DFT results

Compound, Space group, System, Theory, Remark, Result
amorphous 1:3:2 indium-gallium-zinc oxide, -, "Ga atom (bonded to 5 O at 1.87 to 2.09 Å), defect-free quenched configuration #4", r2SCAN with semicore states, such values missed their lab check; a learned potential made the glass, C_Q(⁷¹Ga) -14.0 MHz
NbRuB, Pmma, "r2SCAN structure, axes b < c < a", r2SCAN + spin-orbit coupling, -, "(ρ₀λ)_a, constant mean free path 24.7 ×10⁻¹⁶ Ω m²; (ρ₀λ)_b, constant mean free path 7.90 ×10⁻¹⁶ Ω m²; ρλ along the c axis at constant λ 35.5 ×10⁻¹⁶ Ω m²; product of bulk resistivity and electron mean free path ρ_0λ (constant λ, conductivity averaged over directions) 15.4 ×10⁻¹⁶ Ω m²"
"polar orthorhombic (Pca21) ZrO2 with Y on 6.25% of the cation sites, Sc on 6.25% of the cation sites and compensating vacancies on 3.12% of the O sites", -, "stress-free, one quasi-random Zr28Y2Sc2O62 cell, uniform polarization reversal with the polar and spacer layers swapping roles", r2SCAN+rVV10, not checked against measurements; a more distorted form of the stress-free polar phase is lower, "polarisation switching barrier 20.1 meV per formula unit; energy of the switched state referenced to the as-built state, dopants staying on the same sites 16.6 meV per formula unit; P_s along c (ΔP/2) 41.6 μC cm⁻²"
"amorphous SiO2 of ordinary density, built by bond switching", -, "reaction Si-O + H2O → Si-OH + H-O of one molecule with one Si-O bond, at one 1.61 Å bond picked as typical, with the attacked Si bonded to 4 O, and the leaving O to 2 Si at an angle of 166° to the bond", PBE0-D3(BJ) on r2SCAN+rVV10 geometries, not checked against measurements; the glass is a bond-switching model, pre-reaction complex (PRC) formation energy from the free gas molecule and the empty glass host -0.34 eV